DFT results

| Compound | Case | Functional | Remark | Result |
|---|---|---|---|---|
| C on Si's site with added H near the interface of nitrided SiO2 on 4H-SiC(11-20) | 2.3 Å from interface 1, 4H-SiC side | r2SCAN | one site in one model; the passivant doesn't stay bonded at the defect; not checked against measurements | dissociation energy for release of a free H atom, defect charge q = +1 in both initial and final states 4.37 eV; dissociation energy for release of a free H atom, defect charge q = 0 in both initial and final states 2.56 eV; hydrogen binding energy referenced to the isolated atom (εF = E_VBM of 4H-SiC, positive if favorable) 3.88 eV; binding energy relative to an isolated H atom with the Fermi level at midgap of 4H-SiC (positive = bound) 2.58 eV |
| C on N's site with added H near the interface of Si3N4 on the polar faces of GaN | 1.4 Å into the GaN from interface 1, the Ga face, (0001), of GaN against Si3N4 | r2SCAN | one site in one model; its depth differs with its charge; not checked against measurements | dissociation energy for release of a free H atom, defect charge q = 0 in both initial and final states 4.21 eV; E_bind(H) (relative to the isolated atom, εF at the VBM of GaN, positive if exothermic) 4.21 eV; binding energy with respect to free atomic hydrogen for a mid-gap Fermi level in GaN (positive means favourable) 3.66 eV; BE w.r.t. free H atom (positive = bound, EF at GaN CB edge) 2.48 eV |